Simulation summary

Compound; Symmetry; Theory; Result
Tl2VCl5F; I4mm; r²SCAN+U+rVV10; "electron density of states mass 4.4 m_e; effective density of conduction states at 300 K 2.3e+20 per cm³; distance to the next conduction band of its spin 0.00 eV; hole mass 1.5 m_e; hole density of states mass 2.1 m_e; effective density of valence states at 300 K 7.8e+19 per cm³"
Sr3Ni6Si2P4; Immm; DFT-r2SCAN; "states at the Fermi level per eV per atom of its element (Sr 4d) 0.39; states at the Fermi level per eV per atom of its element (Ni 3d) 0.63; states at the Fermi level per eV per atom of its element (Si 3p) 0.34; states at the Fermi level per eV per atom of its element (P 3p) 0.48"